Computed values

Within r²SCAN+rVV10, ordered PtSe0.5S1.5 (P-3m1) (remark: doubtful: it includes the strain energy of another functional's geometry) is found to have a mixing energy relative to PtS2 and PtSe2 in the P-3m1 structure of 2.841 meV atom⁻¹.